Computed values

* monoclinic Pt<sub>2</sub>Ni (C2/m, monoclinic): r2SCAN Ni–Pt nearest-neighbor distance 2.57 Å